orthorhombic Mn3Ni5 (space group No. 65) | DFT (PBEsol) | longest Ni bond length in the first coordination shell: 2.604 Å
orthorhombic TiCrAs2 (space group No. 26) | DFT (PBEsol) | formation energy from the elements: -0.54 eV/atom
cubic Y2C3 (space group No. 220), +1.6% uniaxial strain along [001] | DFT (PBEsol) | volume per atom: 13.6 A^3/atom
Fe3Pt4Cu (space group P4/mmm) | r2SCAN meta-GGA | DOS near E_F (about ±0.2 eV): 0.589 states/eV per atom | DOS spin polarization near E_F: -50.43 % | G_VRH: 81.46 GPa | modulus of elasticity (Hill average): 217.0 GPa | c11: 366.1 GPa | c12: 105.7 GPa
rhombohedral Cd4HgSe2Te3 (space group No. 160), at 4 GPa | r2SCAN+D4 | calculated min. direct gap: 0.454 eV
trigonal SrMg2Sb2O8 (space group No. 147) | r2SCAN meta-GGA (remark: doubtful) | hole effective mass (harmonic mean over directions): 6.297 m_0
monoclinic MnAuSe4 (space group No. 10), spins parallel | HSE12s | total magnetic moment per atom: 0.66 μ_B/atom
orthorhombic TiCr2NbO8 (space group No. 21), on the lattice of TiV2NbO8 | DFT (PBEsol) | DOS near E_F (about ±0.4 eV): 0.313 states/eV per atom | DOS spin polarization near E_F: 98.87 % | largest local magnetic moment (spin contribution): 2.364 μ_B
TiTa4Mn5 (space group P4/mmm) | vdW-DF2 | DOS near E_F (about ±0.2 eV): 0.546 states/eV per atom
orthorhombic AgCu4Mg3Zn (space group No. 42) | PET-MAD-S 1.6 (machine-learned potential) | formation energy from the elements: -0.04 eV/atom
orthorhombic V3GeN (space group No. 63) | r2SCAN meta-GGA | DOS near E_F (about ±0.2 eV): 0.701 states/eV per atom
CB4Cl6O (space group R3m), at 1.5 GPa | HSE06+D3 (remark: without LO-TO splitting) | maximum zone-center phonon frequency (no LO-TO splitting): 2264 1/cm